LiPd$_{2}$Ni$_{9}$ (P$\bar{3}$m1, no. 164)
functional: PBEsol
enthalpy of formation: 0.03 eV per atom

HfIrSn (F$\bar{4}$3m, no. 216)
functional: LDA
enthalpy of formation: -0.68 eV per atom

Nb2Ti2GeSi (P4mm)
functional: HSE06
enthalpy of formation: -0.64 eV per atom

Rh$_{2}$Ge (P$\bar{6}$2m, no. 189)
functional: OFR2
enthalpy of formation: -0.33 eV per atom

VW$_{3}$ (Fm$\bar{3}$m, no. 225)
functional: RPA@r²SCAN
enthalpy of formation: -0.07 eV per atom

NiInSn (I4/mmm, no. 139)
functional: MACE-MPA-0 (machine-learned potential)
enthalpy of formation: -0.10 eV per atom

KNaHgF$_{6}$ (P312, no. 149)
functional: r2SCAN
enthalpy of formation: -1.88 eV per atom

CaLaSe2 (R-3m)
functional: SevenNet-l3i5 (machine-learned potential)
enthalpy of formation: -1.98 eV per atom